Simulation summary

formula, space group, system, theory, remark, result
IrSi, Pnma, "Reᵢ migration, lattice parameters b < a < c", r2SCAN, -, QTAIM (Bader) net atomic charge of Re at the saddle point -0.17 e; Re magnetic moment at the saddle point 0 μ_B; transition-state relaxation volume 19.0 Å3; shortest Re-Si interatomic distance at the saddle point 2.34 angstrom; shortest Re-Ir interatomic distance at the saddle point 2.52 angstrom
interstitial Re in amorphous Ta₅₀C₂₅N₂₅, -, "initial guess: largest voids, structure relaxed, mean across sites", r2SCAN, a learned potential made the glass, Bader charge of Re at rest 0.10 e; atomic volume of Re at its relaxed site from Bader analysis 15.9 Å3; magnetic moment of Re at rest 0 μ_B; first-neighbour distance of the Re atom at its local energy minimum 2.10 angstrom
interstitial Re in amorphous Ta₇₅Si₂₅, -, "initial guess: largest voids, structure relaxed, mean across sites", r2SCAN, a learned potential made the glass, "Bader effective charge of Re at the easiest hop's saddle, positive for electron loss -1.31 e; Bader volume of Re at the transition state of the easiest hop 20.4 Å3; Re magmom at the transition state of the easiest hop 0 μ_B; Re nearest-neighbor distance in the transition state of the easiest hop 2.46 angstrom"
ZrSi₂, Cmcm, "vacancy-mediated migration of rhenium, substitutional on the Zr site, bound to V_Zr, lattice parameters c < a < b", r2SCAN, -, Bader charge on Re in the most stable configuration -0.42 e; local magnetic moment on Re in the most stable configuration 0 μ_B; relaxation volume Ω_rel of the lowest-energy state -17.9 Å3; shortest Re-Si distance in the lowest-energy state 2.55 angstrom
pristine rhenium (0001) substrate, -, "surface Re atom (bonded to 9 Re, and to C and Si of the adsorbate; 0.1 Å above the adsorbate-free surface's top heavy atom) beside the adsorbed product of the step SiMe3(NMe2) → SiMe3* + NMe2*, 0.95 nm⁻² coverage", r2SCAN on r2SCAN+rVV10 geometries, the product may have lower forms, "Bader charge on Re in the ground state -0.01 e; QTAIM charge of Re in the presence of the core hole, including the hole's charge -0.48 e"
ZrB₂, P6/mmm, "vacancy-mediated migration of rhenium, substitutional on the Zr site, paired with V_Zr", r2SCAN, -, QTAIM (Bader) net atomic charge of Re at the saddle point 0.38 e; Re magnetic moment at the saddle point 1.62 μ_B; transition-state relaxation volume 0.4 Å3; shortest Re-B interatomic distance at the saddle point 2.15 angstrom; shortest Re-Zr interatomic distance at the saddle point 2.74 angstrom
interstitial Re in amorphous Ni₅₀Zr₅₀, -, "initial guess: largest voids, structure relaxed, mean across sites", r2SCAN, a learned potential made the glass, "Bader effective charge of Re at the easiest hop's saddle, positive for electron loss -1.34 e; Bader volume of Re at the transition state of the easiest hop 23.2 Å3; Re magmom at the transition state of the easiest hop 0 μ_B; Re nearest-neighbor distance in the transition state of the easiest hop 2.42 angstrom"
one Re atom on free-standing monolayer 1H-MoSe2 with a vacancy of one Mo and all its six Se neighbours, -, where it lands, r2SCAN+rVV10, -, Bader charge of Re 0.05 e; Hirshfeld moment on Re 0.17 μ_B; net spin moment 1 μ_B; distance of closest approach between Re and Se atoms 2.46 angstrom; distance of closest approach between Re and Mo atoms 2.58 angstrom
NbC, Fm-3m, interstitial Re, r2SCAN, -, Bader charge on Re 0.50 e; μ(Re) 0 μ_B; relaxation volume ΔV_rel 26.1 Å3; shortest rhenium-carbon distance 1.96 angstrom; shortest rhenium-niobium distance 2.25 angstrom